2H-WS2 [P63/mmc, hexagonal], Y_W, 1 in 8
functional: MS0
remark: doubtful: it includes the strain energy of another functional's geometry
substitutional energy: 1.1 eV

Sc3ZrO6 [P21/m], As substituting for O (site 2 of 6), 1 in 24
functional: r²SCAN
substitutional energy: 7.5 eV